Simulation summary

Calculations on Cu2(CH4N2S)(CN)2 (space group No. 4) with r2SCAN yield a mean Bader atomic volume of copper of 15.2 Å^3, a mean Bader atomic volume of carbon of 10.2 Å^3, a mean Bader atomic volume of nitrogen of 18.0 Å^3, a mean Bader atomic volume of hydrogen of 3.2 Å^3 and a mean Bader atomic volume of sulfur of 22.1 Å^3. With r2SCAN, we obtain for double perovskite La2MgHfO6 a pressure derivative of the band gap of 7.1 meV/GPa, a computed band gap volume deformation potential of -1.06 eV, a computed rate of change of the minimum vertical gap with the natural logarithm of volume of -0.79 eV and a bulk modulus (K) of 150 GPa.